First-principles data

We ran r²SCAN on TaN in P-62m (ε phase, uniaxial tension along [10-10], other stresses relaxed) and found that its shortest Ta-N distance (among the unstrained crystal's neighbours, at the highest stress) is 2.03 Å and its longest Ta-N distance (among the unstrained crystal's neighbours, at the highest stress) is 2.32 Å.